First-principles data

gas-phase reaction AuCl → Au + Cl
functional: PBE0-D3(BJ)
d(Au-Cl) to the leaving ligand in the reactant: 2.212 Å
total WMBO to the leaving ligand: 0.87
relaxed bond force constant k_relaxed for the bond that dissociates: 243 N/m
sum of Bader atomic charges over the leaving ligand in the reactant: -0.36 e
unrelaxed electronic dissociation energy: 284 kJ mol⁻¹